formula	space group	system	theory	computed band gap [eV]
CdBeO2	I-42d, no. 122	-	DFT-HSE06	2.9
1T-MoS2	P-3m1, no. 164	at a pressure of 4 GPa	DFT (LDA)	0.0
Pt6VNb	P4/mmm, no. 123	-	DFT-PBEsol	0.0
Zr2CoNiBi2	P-4m2	-	PBEsol+DMFT	0.0
Co3MnSc2	Cmmm, no. 65	lattice fixed to that of Sc2MnRh3	DFT-r2SCAN	0.0
LaSeH	P-6m2, no. 187	-	SCAN	2.4
HgPtVLi	F-43m, no. 216	-	HSE12+SOC	0.7
Ga4In3Sb4As3	R3m, no. 160	-	DFT-HSE06	0.0